formula & symmetry & system & functional & result \\
\hline
BeZnSTe & Cm & +0.8% biaxial strain in the (001) plane & SCAN & calculated electronic band gap 2.13 eV \\
SbP & - & two-dimensional (2D) nanosheet, +4.5% biaxial strain in its plane & PET-OMat-S (machine-learned potential) & energy difference ΔE with respect to the unstrained lattice 27.75 meV atom⁻¹; avg. in-plane σ$_{2D}$ (tension > 0) 1.811 N/m \\
MgZn2Se3 & Imm2 & +3% uniaxial strain along [001] & PET-OMat-S (machine-learned potential) & volume per atom 24.9 Å^3/atom \\
WNb2CN2 & Immm & - & SCAN & density of states N(E) averaged over approximately E$_{F}$ ± 0.2 eV 0.481 states/eV per atom \\